Computed values

Crystal, Symmetry, System, Functional, Remark, Result, expt.
cubic iron germanide, Pm3̄m, -, MACE-MPA-0 (machine-learned potential), -, polycrystalline shear modulus in the Voigt-Reuss-Hill approximation 72.71 GPa; Hill Young's modulus E_H 194.7 GPa; second-order elastic constant C11 315.1 GPa; second-order elastic constant C12 144.8 GPa; second-order elastic constant C44 65.44 GPa; Poisson's ratio (Hill) 0.339, -
hexagonal Nb₄AgSnC₂, P6̄m2, -, TM, doubtful: it includes the strain energy of another functional's geometry, ΔH_f -0.44 eV atom⁻¹, -
monoclinic Mo₂Re₂S₅Te₃, Pm, "neutral Re vacancy (V_Re) (4-fold site), cell size N_atoms = 48", r²SCAN+rVV10, -, average nearest-neighbor outward relaxation at the defect site 0.009 Å; largest host-atom relaxation distance 0.149 Å, -
GeRhTe₃, -, 2D form, HSEsol, -, calculated widest gap in the density of states around E_F 1.095 eV; calculated HOMO-LUMO gap 1.095 eV, -
orthorhombic SiAs2, Pbam, "sheet, 2 layers", HSE06+D3, -, cleavage energy 0.25 J/m2, -
Pd₂GeO₆, -, "neutral O vacancy (V_O) (next to 1 Ge and 2 Pd) in a sheet, cell size N_atoms = 27", HISS, doubtful, ionization energy 8.69 eV, -
G-phase Ti₆Ni₇Al₁₆, -, "Ge replacing Al (Ge_Al) (12-fold site), substituted fraction x = 1/16", r2SCAN, -, density of states N(E) averaged over approximately E_F ± 0.4 eV 0.375 states/eV per atom, -
monoclinic Sr₅Ga₂, C2/c, "(100)-oriented surface, t_film = 9.0 Å", r2SCAN, -, nearest-neighbor distance averaged over all atoms 3.201 Å; slab thickness between the outermost nuclei 7.688 Å; shortest interatomic distance 3.140 Å, -
IrCo2Ni2Al5, P4mm, "(110) surface, 4.1 Å film", r²SCAN+rVV10, -, work function φ 4.84 eV, -
tetragonal SrCu₂O₂, I4₁/amd, "Rh replacing Cu (Rh_Cu), substituted fraction x = 1/12", r²SCAN+D3(BJ), doubtful, calculated widest gap in the density of states around E_F 0.966 eV; calculated HOMO-LUMO gap 0.178 eV, "undoped SrCu2O2 (tetragonal, I41/amd): band gap = 3.3 eV (direct)"
trigonal Al₂PAs, P3m1, "Zn replacing Al (Zn_Al) (site 5 of 8), substituted fraction x = 1/32", LDA, -, calculated widest gap in the density of states around E_F 1.411 eV; calculated HOMO-LUMO gap 0.000 eV, -
trigonal Ce₂O₂S, P3̄m1, "(112̄0)-oriented surface, t_film = 3.9 Å", MS0, -, max. atomic spin moment m_s 0.881 μB, -
tetragonal HfNb₂Mo₃, P4/mmm, "Ti replacing Nb (Ti_Nb), substituted fraction x = 1/8", PBEsol, -, density of states N(E) averaged over approximately E_F ± 0.4 eV 1.062 states/eV per atom, -
hexagonal Sc₅Si₃, P6₃/mcm, "Ba replacing Sc (Ba_Sc) (8-fold site), substituted fraction x = 1/20", HSE06, -, substitutional energy 3.51 eV, -
hexagonal Pt₂B, P6₃/mmc, "Cd replacing Pt (Cd_Pt), substituted fraction x = 1/16", PBEsol, -, density of states N(E) averaged over approximately E_F ± 0.4 eV 0.435 states/eV per atom, -
orthorhombic CaCu₂O₄, Pmna, "Zn replacing Cu (Zn_Cu), substituted fraction x = 1/8", r2SCAN, doubtful: two programs disagree under PBEsol, substitutional energy -0.30 eV, -
cubic Rh₇Ni, Fm3̄m, "neutral Rh vacancy (V_Rh) (next to 2 Ni and 10 Rh), cell size N_atoms = 32", AM05, -, density of states N(E) averaged over approximately E_F ± 0.4 eV 1.523 states/eV per atom; electron spin polarization in an energy window around E_F -1.04 %; max. atomic spin moment m_s 0.666 μB, -
cubic Mn₂IrSi, F4̄3m, -, SevenNet-l3i5 (machine-learned potential), -, ΔH_f -0.43 eV atom⁻¹, -
rhombohedral CoPt₃, R3̄m, "(112̄0)-oriented surface, t_film = 5.4 Å", PBEsol, -, net spin moment 0.72 μB per atom, -
CaAl2Si2-type BaMg₂As₂, -, "(112̄0)-oriented surface, t_film = 6.7 Å", HSE12s+SOC, doubtful: it includes the strain energy of another functional's geometry, E_surf 0.74 J/m2, -
hexagonal manganese monogermanide, P6/mmm, "(101̄0)-oriented surface, t_film = 11.6 Å", PBEsol, -, E_surf 1.58 J/m2, -
Ti4VBi2, I4/mcm, "(100) surface, 10.4 Å film", r2SCAN, -, calculated energy gap 0.00 eV, -
monoclinic GeSH₂, Cm, "neutral H vacancy (V_H) (site 1 of 2), cell size N_atoms = 36", HSE06, -, calculated HOMO-LUMO gap 1.075 eV; net spin magnetization integrated over the cell 1 μB; max. atomic spin moment m_s 0.247 μB, -
Pb2Cd2SnSe5, R-3m, -, r2SCAN, -, mean atomic volume 26.4 Å³ per atom, -